Computed values

compound & case & method & remark & result \\
\hline
Ir(cod)Cp adsorbed on Ir(100) & cod: 1,5-cyclooctadiene & RPBE//rev-vdW-DF2 & the same calculation in rev-vdW-DF2 missed its lab check & formation energy (against Ir(cod)Cp(g)) -0.07 eV; formation energy w.r.t. Ir(s) + CH4(g) + H2(g) 16.12 eV \\
extra Ga atom at an interstitial site near the amorphous Al2O3/amorphous InGa3Zn2O8 interface & 1.8 Å into the amorphous InGa3Zn2O8 from interface 1, bonded to 4 O at charge +3, bonded to 3 O + 1 Zn at charge +1, Fermi level at the VBM of amorphous InGa3Zn2O8, against α-Ga & HISS & one site in one model; includes a wider rearrangement of the stack; not converged with the cell's size; a hybrid's energy for a metal is a doubtful reference; not checked against measurements & defect formation energy E_f for q = +1 -3.33 eV \\
C2H5 adsorbed on CH2CHCHCH2-precovered Mo(110) with 1.8 CH2CHCHCH2 per nm² & 1.12 nm² surface supercell & optB88-vdW//rev-vdW-DF2 & the same calculation in rev-vdW-DF2 missed its lab check on clean surfaces; the layer has a lower arrangement that the search missed & reaction energy of formation from gaseous CH4 and gaseous H2 0.64 eV; change in adsorption energy relative to the clean surface (positive = weaker binding) 0.15 eV \\
Al(C2H5)Cl adsorbed on Al/Cu-terminated η2-CuAl(001) (axes b < c < a) & - & r2SCAN+rVV10//rev-vdW-DF2 & the same calculation in rev-vdW-DF2 missed its lab check & formation energy referenced to solid Al and gas-phase CH4, HCl and H2 -0.75 eV \\
Al vacancy in the near-interface region of Si3N4 on polar-face Al0.25Ga0.75N & 5.8 Å into the Al0.25Ga0.75N from interface 1, the metal face, (0001), of Al0.25Ga0.75N against Si3N4, at a site bonded to 4 N, Fermi level at the VBM of Al0.25Ga0.75N, against fcc Al & hybrid DFT (HSE06) & one site in one model; the defect moves or rebonds away from this site; a hybrid's energy for a metal is a doubtful reference; not checked against measurements & defect formation energy E_f for q = +4 6.70 eV; defect formation energy E_f for q = +3 6.80 eV; defect formation energy E_f for q = +2 8.07 eV \\
CH3CHI adsorbed on CO-precovered Rh(111) with 9.9 CO per nm² & 1.01 nm² surface supercell & RPBE//rev-vdW-DF2 & the same calculation in rev-vdW-DF2 missed its lab check on clean surfaces; the layer rearranges into a higher form than its reference, and a lower one may exist; an adsorbed state may be short-lived & formation energy relative to CH4(g), HI(g) and H2(g) 3.88 eV \\
interstitial O near the interface of amorphous SiO2 on amorphous InGaZnO4 & 3.7 Å into the amorphous InGaZnO4 from interface 1, bonded to 1 O at charge +2, bonded to 2 Ga + 1 In at charge -2, Fermi level at the VBM of amorphous InGaZnO4, against O2 molecules & HISS & one site in one model; the defect moves or rebonds away from this site; not checked against measurements & defect formation energy E_f for q = 0 1.06 eV \\
atomic P adsorbed on Mo/Si-terminated tetragonal MoSi2(110) & - & rev-vdW-DF2 & this method missed its lab check & reaction energy of formation from gaseous PH3 and gaseous H2 -1.73 eV \\
indium substituting for aluminum near the interface of amorphous Al2O3 on amorphous In3GaZn2O8 & 4.5 Å into the amorphous Al2O3 from interface 2, at a site bonded to 5 O, Fermi level at the VBM of amorphous In3GaZn2O8, against tetragonal In and fcc Al & hybrid DFT (HSE06) & one site in one model; a hybrid's energy for a metal is a doubtful reference; not checked against measurements & defect formation energy E_f for q = 0 4.25 eV \\
CH3CHI adsorbed on Ru(0001) precovered with 2.5 acac per nm² & 1.59 nm² cell, acac: acetylacetonate & optB88-vdW//rev-vdW-DF2 & the same calculation in rev-vdW-DF2 missed its lab check on clean surfaces & formation energy relative to CH4(g), HI(g) and H2(g) 1.09 eV \\
PF2 adsorbed on the Co/Si-terminated CoSi2(110) surface & - & r2SCAN+rVV10//rev-vdW-DF2 & the same calculation in rev-vdW-DF2 missed its lab check & formation energy relative to HF(g), PH3(g) and H2(g) -1.87 eV \\
interstitial H near the SiO2/Si0.5Ge0.5(001) interface, with Si0.5Ge0.5 strained to match Si & 1.1 Å into the amorphous SiO2 from interface 2, bonded to 2 Si at charge +1, bonded to 1 Si at charge -1, Fermi level at the VBM of Si0.5Ge0.5, against H2 molecules & HISS & one site in one model; its rebonding leaves an atom further out short of a bond; not checked against measurements & defect formation energy E_f for q = 0 1.20 eV \\
SiH3SiH2SiH2/Mo3Si(110) (Si-terminated, Si precoverage 8.9 nm⁻²) & 1.35 nm² surface supercell & rev-vdW-DF2 & this method missed its lab check on clean surfaces & reaction energy of formation from gaseous SiH4 and gaseous H2 -0.95 eV \\
atomic N adsorbed on Al/Co-terminated CoAl(110) precovered with 4.4 N per nm² & 0.91 nm² cell & rev-vdW-DF2 & this method missed its lab check on clean surfaces; the program warned about an electronic state; the layer rearranges into a higher form than its reference, and a lower one may exist & reaction energy of formation from gaseous NH3 and gaseous H2 0.73 eV; change in adsorption energy relative to the clean surface (positive = weaker binding) 0.68 eV \\
SiH3SiHSiH3 adsorbed on Si/Ti-terminated Ti5Si3(0001) & - & r2SCAN+rVV10//rev-vdW-DF2 & the same calculation in rev-vdW-DF2 missed its lab check; run without spin, with rev-vdW-DF2's change with spin added; the program warned about an electronic state & reaction energy of formation from gaseous SiH4 and gaseous H2 -2.90 eV \\
COOH on the θ-CuAl2(101) surface terminated by Al and Cu & - & r2SCAN+rVV10//rev-vdW-DF2 & the same calculation in rev-vdW-DF2 missed its lab check & formation energy relative to H2O(g), CH4(g) and H2(g) 1.37 eV \\
O vacancy near the amorphous SiO2/β-Ga2O3(010) interface & 4.3 Å into the amorphous SiO2 from interface 1, at a site bonded to 2 Si, Fermi level at the VBM of β-Ga2O3, against O2 molecules & HISS & one site in one model; not checked against measurements & defect formation energy E_f for q = +1 3.51 eV; defect formation energy E_f for q = 0 5.44 eV \\
SiBrCl(ads) on Mo5Si3(110) with Si termination & - & RPBE//rev-vdW-DF2 & the same calculation in rev-vdW-DF2 missed its lab check & energy of formation from HCl(g), SiH4(g), HBr(g) and H2(g) -1.92 eV \\
Cl on O's site in amorphous In-Ga-Zn oxide (In:Ga:Zn = 3:1:1) & at an O site originally bonded to In at 2.06 Å, In at 2.06 Å, In at 2.17 Å, Fermi level at the conduction band minimum, against ½Cl2 and ½O2 & HISS & a learned potential made the glass; not checked against measurements; one site in one model & E^f (q = +1) 0.84 eV \\
C_i near SiO2 on polar-face 4H-SiC (model 3) & 0.6 Å into the amorphous SiO2 from interface 2, the C face, (000-1), of 4H-SiC against SiO2, bonded to 1 C + 1 O at charge +2, bonded to 1 C + 1 H + 2 Si at charge -2, Fermi level at the VBM of 4H-SiC, against graphite & HISS & one site in one model; includes a wider rearrangement of the stack; the defect moves or rebonds away from this site; not checked against measurements & defect formation energy E_f for q = -1 6.24 eV \\
O vacancy near the interface of orthorhombic HfO2(100) on amorphous Al2O3 & 1.0 Å into the amorphous Al2O3 from interface 2, at a site bonded to 2 Al + 1 Hf, Fermi level at the VBM of orthorhombic HfO2, against O2 molecules & DFT (r2SCAN) & one site in one model; a lower structure may be missing; not checked against measurements & defect formation energy E_f for q = +2 1.04 eV \\
SiH2C(CH3)(NCH3)2 adsorbed on Ni/Si-terminated NiSi(010) (axes b < a < c) & - & rev-vdW-DF2 & this method missed its lab check & energy of formation from CH4(g), NH3(g), SiH4(g) and H2(g) 1.92 eV \\
CH2C(O)CHC(CH)O adsorbed on Al/Ru-terminated RuAl(110) & - & RPBE//rev-vdW-DF2 & the same calculation in rev-vdW-DF2 missed its lab check & formation energy relative to CH4(g), H2O(g) and H2(g) 7.27 eV \\
SiHI2 adsorbate on a tetragonal WSi2(112) slab with Si termination and a pre-existing F adlayer of 14.5 atoms nm⁻² & 1.24 nm² surface supercell & optB88-vdW//rev-vdW-DF2 & the same calculation in rev-vdW-DF2 missed its lab check on clean surfaces; the surface itself rearranges; the layer rearranges into a higher form than its reference, and a lower one may exist; the layer has a lower arrangement that the search missed; may include a further rebuilding of the surface & formation energy relative to HI(g), SiH4(g) and H2(g) -2.05 eV \\
F on O's site in amorphous InGaZnO4 (cooled at 270 K/ps) & at an O site originally bonded to Ga at 1.80 Å, In at 2.16 Å, In at 2.17 Å, Fermi level at the conduction band minimum, against ½F2 and ½O2 & hybrid DFT (HSE06) & a learned potential made the glass; not checked against measurements; one site in one model; includes a lasting rearrangement of the glass & E^f (q = +1) -0.78 eV \\
interstitial Cl in amorphous In-Ga oxide (In:Ga = 1:2) & at a site where it rests at charge -1 as a chloride ion, with Cl bonded to In at 2.56 Å, In at 2.56 Å, In at 2.73 Å, Fermi level at the conduction band minimum, against ½Cl2 & DD-PBE0 & a learned potential made the glass; not checked against measurements; one site in one model; includes a lasting rearrangement of the glass & E^f (q = -1) -0.99 eV \\
substitutional Cl on the O site in amorphous In-Zn-O (In:Zn = 5:1) & site-averaged, E_F at the CBM, relative to ½Cl2 and ½O2 & DFT (r2SCAN) & a learned potential made the glass; not checked against measurements; some sites trap no further electrons & E^f (q = +1) 0.53 eV \\
an O vacancy holding one H in amorphous In-Ge oxide (In:Ge = 5:1) & mean over 3 sites with 2 In + 1 Ge around the site, Fermi level at the conduction band minimum, against ½O2 and ½H2 & hybrid DFT (HSE06) & a learned potential made the glass; not checked against measurements & E^f (q = +1) 2.53 eV \\
substitutional N on the O site in amorphous Ga-Zn-O (Ga:Zn = 1:1) & O site, pre-defect bonds 1.85/1.89 Å to Ga and 1.97 Å to Zn, E_F = E_C, vs. ½N2 and ½O2 & hybrid DFT (HSE06) & a learned potential made the glass; not checked against measurements, and a related check on crystals missed; one site in one model; includes a lasting rearrangement of the glass & E^f (q = -1) 3.03 eV \\
Ti(CH3)Cp2 adsorbed on N/Ti-terminated TiN(100) & - & rev-vdW-DF2 & this method missed its lab check & formation energy w.r.t. Ti(s) + CH4(g) + H2(g) 9.51 eV \\
SiH3SiH2SiH2 adsorbed on Si-terminated TaSi2(10-12) precovered with 7.9 CH3 per nm² & 1.53 nm² cell & rev-vdW-DF2 & this method missed its lab check on clean surfaces; the surface itself rearranges; the layer rearranges into a higher form than its reference, and a lower one may exist; the layer has a lower arrangement that the search missed & reaction energy of formation from gaseous SiH4 and gaseous H2 0.12 eV \\
O_i in a-In-Ga-Zn-O (In:Ga:Zn = 2:1:2) & site stable as a peroxide at charge 0, O coordinated by Ga (2.12 Å) and In (2.23 Å), its partner O by Ga (1.94 Å) and Zn (1.97 Å), with E_F at the CBM and the chemical potential taken from ½O2 & DD-PBE0 & a learned potential made the glass; not checked against measurements, and a related check on crystals missed; one site in one model & E^f (q = -2) -1.60 eV \\